Task: estimate the PBEsol on HSE06 geometries result for Au in an interstitial position (Au_i) in quartz (SiO2) in #154 (charge +2, spin 1/2, about C2 symmetry, nucleus: Si with 4 O at 1.57 to 1.70 Å, 2.91 Å from the atom with the most spin, mean of 2 alike) (remark: the isotropic part lacks core polarization).
Answer: isotropic hyperfine constant a(²⁹Si) 3.87 MHz and A_dip(²⁹Si) (A∥ = A_iso + 2A_dip) 0.42 MHz

Task: estimate the PBEsol on HSE06 geometries result for a Ge–N defect pair (Ge_Si–N_i) in Si-I (charge 0, spin 1/2, about Cs symmetry, nucleus: Si with 4 Si at 2.33 to 2.36 Å, 3.73 Å from the atom with the most spin, mean of 2 alike) (remark: the isotropic part lacks core polarization).
Answer: isotropic hyperfine constant a(²⁹Si) -15.9 MHz and A_dip(²⁹Si) (A∥ = A_iso + 2A_dip) -3.06 MHz

Task: estimate the RPBE on r2SCAN+rVV10 geometries result for single Sb atom on S-deficient freestanding monolayer 1T-TiS2, with a closest pair of S atoms removed from the top and bottom surfaces (remark: not checked against measurements; the empty opening is metastable).
Answer: through-sheet diffusion barrier from where the atom lands 1.11 eV

Task: estimate the GGA-PBEsol result for Pt grown pseudomorphically on Al(100) (remark: the same calculation in r2SCAN+rVV10 missed its lab check on wetting).
Answer: energy cost per film atom of growing monolayer 1 from strain-free bulk metal (negative when wetting is favoured) -1.10 eV, ΔEf (ML 2) per atom vs. unstrained bulk metal 0.53 eV, ΔEf (ML 3) per atom vs. unstrained bulk metal 0.08 eV, change in surface energy on adding the first monolayer, relative to the bulk metal -2.18 J m⁻² and energy change per atom on swapping the first monolayer with the substrate's outermost layer -0.47 eV

Q: What does transition-state theory on ωB97M-V//PBE0-D3(BJ) give for the gas-phase reaction Ta(NEt2)5 + H2S → Ta(NEt2)4(SH) + HNEt2 (remark: not checked against measurements; the barrier from the reactants' complex may be much higher)?
A: The log10 of the rate per molecule in s⁻¹ at a co-reactant partial pressure of 100 Pa and 200 °C is -3.3, the log10 of the rate per molecule in s⁻¹ at a co-reactant partial pressure of 100 Pa and 300 °C is -2.5 and the log10 of the rate per molecule in s⁻¹ at a co-reactant partial pressure of 100 Pa and 400 °C is -1.9.

Task: estimate the r2SCAN-D4/SMD//B3LYP-D4 result for the reaction Si(OH)3-SiH3 + HCl (Si-Si cleavage, aqueous, Si cluster model) (extra explicit H2O: 3, etchant: 1 mol/L, preassociated, mechanism: associative, path: alternative to lowest found) (remark: this method missed its lab check).
Answer: ΔG‡ at 25 °C (maximum rise in G from the reactants or any prior minimum) 127.9 kJ/mol

Q: What does HSE give for interstitial Cl in a non-crystalline In-Ga-Zn mixed oxide (In:Ga:Zn = 1:3:2 by moles of metal) (electron chemical potential at the CBM, ½Cl2 as the reservoir) (remark: a learned potential made the glass; not checked against measurements)?
A: The site-to-site standard deviation of the formation energy in charge state -1 is 0.36 eV.

Task: estimate the r2SCAN+rVV10 result for a C atom (in C10H14InO4; bonded to 3 H and C; one of 4 alike) of the adsorbed product of the step O-H* + In(acac)3 → O-In(acac)2* + Hacac on amorphous InGaZnO4 with 6.9 OH per nm² (coverage 0.86 per nm²) (remark: one small patch, and a learned potential made the glass; the surface is metastable, as it has a lower form; the product may have lower forms).
Answer: smallest bond length d(C–H) 1.09 angstrom, maximum C–H bond length 1.10 angstrom, bonded C–C distance 1.50 angstrom and height h above the top non-H atom of the adsorbate-free slab 2.4 angstrom

Q: What does CCSD(T)//ωB97X-D3(BJ) give for the gas-phase dissociative electron attachment e⁻ + MoBr → Mo⁻ + Br (remark: not checked against measurements; includes a large, rough spin-orbit shift)?
A: The Eth (thermochemical, 0 K) is 2.46 eV.

Q: What does r2SCAN+rVV10 give for SiH3(NMe2) adsorbed on hydroxylated anatase TiO2(001), with 4.7 terminal OH per nm² (molecularly adsorbed at 0.78 per nm²) (remark: the real surface's reconstruction is left out)?
A: The adsorption-induced deformation energy of the surface is 1.45 eV, the E_def(adsorbate) is 2.34 eV, the interaction energy of the deformed adsorbate and surface is -4.84 eV and the nonlocal correlation contribution to the adsorption energy (dispersion) is -0.51 eV.

Task: estimate the HISS + transition-state theory with a kT/h prefactor result for a Si dangling bond (backed by three Si, a model of the Pb1 centre) near the interface of SiO2/Si(001) (model 3) (1.0 Å into the Si from interface 1, total charge 0, reaction: Si• + H2 → Si-H + H) (remark: one path at one site in one model; the same calculation in HSE06 missed its lab check).
Answer: base-10 logarithm of the zero-point-corrected forward rate in s⁻¹ at 125 °C -0.7, base-10 logarithm of the zero-point-corrected forward rate in s⁻¹ at 400 °C 5.1, log10 k_−1 (k_−1 in s⁻¹, reverse step, ZPE-corrected) at 125 °C 10.8 and log10 k_−1 (k_−1 in s⁻¹, reverse step, ZPE-corrected) at 400 °C 11.9

Task: estimate the transition-state theory on optB88-vdW//r2SCAN+rVV10 result for the reaction O-H* + HfCp2Me2 → O-Hf(C5H5)Me2* + CpH (HfCp2Me2 = bis(cyclopentadienyl)dimethylhafnium) at a full inhibitor layer of bis(dimethylamino)dimethylsilane (bound by SiMe2(NMe2)2 + H* → SiC4H12N* + C2H7N; 1.7 per nm²), less one molecule per cell, on amorphous HfO2 with 6.7 OH per 100 Å² of surface (1.19 nm² supercell, gas pressure 10 Pa) (remark: not checked against measurements; from a constrained structure, not a true saddle; includes a rearrangement of the surface; one patch of a glass that a learned potential made; with estimated vibrations).
Answer: log10(r_net / s⁻¹) per site at 150 °C, competing reactions neglected -10.9, log10(r_net / s⁻¹) per site at 250 °C, competing reactions neglected -8.3 and log10(r_net / s⁻¹) per site at 350 °C, competing reactions neglected -7.3

Task: estimate the transition-state theory on rev-vdW-DF2//r2SCAN+rVV10 result for the reaction [C5H7O2]* + HfCp2Cl2 → Cl* + [C5H7O2]Hf(C5H5)2Cl* (HfCp2Cl2 = dichlorobis(cyclopentadienyl)hafnium) at a full inhibitor layer of acetylacetone (enol) (bound by Hacac → C5H7O2* + ½ H2; 2.7 per nm²) on bare Cu(111) (1.48 nm² cell, gas at 10 Pa) (remark: not checked against measurements; a higher saddle may lie on the way; a product has no bond to the surface, and might desorb; an unconfirmed saddle; the product can fall back, so it assumes a further step that takes 1 s; with estimated vibrations).
Answer: log10(r_net / s⁻¹) per site at 150 °C, competing reactions neglected -4.4, log10(r_net / s⁻¹) per site at 250 °C, competing reactions neglected -3.8 and log10(r_net / s⁻¹) per site at 350 °C, competing reactions neglected -3.7

Q: What does RPBE//r2SCAN+rVV10 give for the reaction C(CH3)3* → H* + CH2C(CH3)2(g) (β-hydride elimination; the group's β H atom goes to a surface Ge atom that is two bonds from its site) at the two atoms of one dimer (Ge-C(CH3)3 and Ge-H) on clean Ge(001)-(2×1) apart from the reaction site (in-plane supercell area 2.56 nm²) (remark: not checked against measurements)?
A: The reaction energy to the separated products is 0.91 eV, the surface reaction energy excluding product desorption is 0.86 eV and the energy required to desorb the gaseous product is 0.05 eV.

Q: What does ωB97M-V//ωB97X-D3(BJ) give for gaseous RuH2Cl (name: chlorodihydridoruthenium) (remark: a species has a lower, rearranged form)?
A: The spin multiplicity of the lowest electronic state is 2.

Q: What does RPBE give for the Ni-Al compound NiAl in #221 (under equibiaxial tensile strain in the (110) plane, relaxed along the normal)?
A: The average in-plane true stress at 0.8% biaxial strain is 2.28 GPa, the average in-plane true stress at 2% biaxial strain is 5.37 GPa, the average in-plane true stress at 4% biaxial strain is 9.58 GPa, the average in-plane true stress at 6% biaxial strain is 12.8 GPa, the average in-plane true stress at 8% biaxial strain is 15.0 GPa and the average in-plane true stress at 10% biaxial strain is 16.4 GPa.

Q: What does PBEsol ΔSCF on r2SCAN+rVV10 geometries give for a surface O atom (bonded to H and Al, and to Si of the adsorbate; donating an H bond to I; 0.3 Å below the adsorbate-free surface's top heavy atom) beside reacted SiI4 (split into I3Si (on O) and I (with no bond to the surface)) on a-Al2O3 functionalized with OH at 7.2 groups/nm² (coverage = 0.90/nm2) (remark: its lab check passed, but had no case like this; one small patch, and a learned potential made the glass; the surface is metastable, as it has a lower form; other products may be lower)?
A: The O 1s core-electron binding energy (CEBE) from the adsorbate-free substrate's vacuum level on a scale anchored to one measured line is 537.96 eV and the O 1s BE shift from the substrate signal is 1.92 eV.

Q: What does r2SCAN+rVV10 give for an N atom (in C2H6N; bonded to 2 C, and to 2 Ru of the surface; one of 2 alike) of the adsorbed product of the step Ti(NMe2)3* → Ti(NMe2)2* + NMe2* (earlier: Ti(NMe2)4 dissociates at its bond to NMe2) on Ru(0001) (clean surface) (coverage = 0.99/nm2) (remark: the product may have lower forms)?
A: The bond length d(N-C) is 1.46 angstrom, the shortest N(adsorbate)–Ru(surface) bond length is 2.12 angstrom, the d_max(N–Ru) to the surface is 2.15 angstrom and the height h above the top non-H atom of the adsorbate-free slab is 1.8 angstrom.

Task: estimate the RPBE result for S segregant at the Ti-terminated Ir(111)/TiN(111) coincidence interface (A = 1.02 nm² per solute, coincidence lattice of 16:13 surface meshes, azimuthal rotation 13.9°, TiN strained by 0.8% and 0.8%) (remark: not checked against measurements; an idealized interface, with no sites tried inside the TiN).
Answer: E_seg,min (from a bulk Ir substitutional site, negative if bound) -0.93 eV

Q: What does PBEsol on r2SCAN+rVV10 geometries give for CdTiO3 in its perovskite form (stress-free, space group Pna21, pseudocubic axes a ≤ b ≤ c) (remark: not checked against measurements)?
A: The average oxygen Born charge along a is -3.18 e, the mean Born charge of oxygen in the b direction is -3.18 e and the avg. O Born effective charge (BEC, cc component) is -3.08 e.

Task: estimate the r2SCAN+rVV10 on rescaled rev-vdW-DF2 geometries result for substitutional P at a lattice site 2.3 Å below the stepped Mo(321) surface (remark: the same calculation in rev-vdW-DF2 missed its lab check on pure metals).
Answer: E_form(P_Mo) with respect to PH3(g) − 3/2 H2(g) and solid Mo 0.02 eV and segregation energy relative to the equivalent site 4.0 Å below the surface (negative if this site is favored) -0.08 eV

Task: estimate the RPBE result for an O vacancy close to the o-Hf0.5Zr0.5O2(100)/a-SiO2 heterointerface (5.0 Å into the amorphous SiO2 from interface 1, total charge 0, reaction: Si-Si + a free H atom → Si• + H-Si, or a bridge of H) (remark: one path at one site in one model; may include a change elsewhere in the stack; not checked against measurements).
Answer: energy of the transition state relative to the neutral site alone and a free H atom 0.16 eV and energy of the final state relative to the neutral site alone and a free H atom -1.35 eV

Task: estimate the LDA result for Zr-alloyed SrTiO3 perovskite with 6 Zr on the Ti sublattice per 8 formula units (single quasirandom supercell with P21 symmetry at zero stress, pseudocubic axes a, b, c from shortest to longest) (remark: not checked against measurements; omits the quantum motion that keeps real SrTiO3 non-polar; includes local shifts around the defects).
Answer: average Ti polar off-centering along a 0.000 angstrom, mean Ti polar displacement along the b axis 0.000 angstrom and polar displacement parallel to c averaged over titanium sites 0.128 angstrom

Task: estimate the GGA-PBEsol result for oxygen-deficient Bi-doped rutile TiO2 (2 Ti-site Bi and 1 O vacancy in 8 f.u.) (single-domain Cm phase, lowest-energy configuration sampled, clamped at its stress-free lattice, 0 K, parent rutile axes ordered a ≤ b) (remark: the same calculation in r2SCAN+rVV10 missed its lab check; the cell is polar, so this may be a frozen ferroelectric's response; undoped rutile TiO2 comes out much too soft).
Answer: differential permittivity along c averaged over fields from −1 to +1 MV/cm 39.4, induced dipole moment per unit volume at 1 MV/cm along +c or −c, whichever is dielectrically stiffer 3.38 μC/cm2, dielectric energy density at 1 MV/cm along the stiffer of the ±c directions 1.68 J/cm³, polarization change ΔP from 0 to 1 MV/cm along the softer of the ±c directions 3.43 μC/cm2 and Wst at 1 MV/cm (field along the softer of ±c) 1.72 J/cm³

Q: What does HSE06 on r2SCAN geometries give for the (111) nanotwin three interplanar spacings thick in AlN (aluminum nitride) in #216 (both interfaces combined, period 53 Å) (remark: not checked against measurements)?
A: The calculated band gap reduction is 0.128 eV, the VBM shift relative to the perfect crystal is 0.122 eV, the conduction band minimum relative to that of the pristine bulk is -0.007 eV and the calculated bandgap of the fault-free crystal is 4.544 eV.

Task: estimate the ωB97M-V//PBE0-D3(BJ) result for the gas-phase reaction As(iPr)Cl2 → AsCl2 + iPr.
Answer: BDE at 298 K 244.6 kJ/mol, reaction Gibbs energy, ΔrG, at T = 298 K and p = 1 bar 188 kJ/mol, reaction Gibbs energy, ΔrG, at T = 500 K and p = 1 bar 149 kJ/mol and reaction Gibbs energy, ΔrG, at T = 700 K and p = 1 bar 110 kJ/mol

Q: What does ωB97X-D3(BJ) give for gaseous NtBu⁺ (doublet, rearranged, cation of: tert-butylnitrene)?
A: The Hirshfeld charge on N is 0.07 e and the Hirshfeld spin population ρ_spin(N) is 0.69.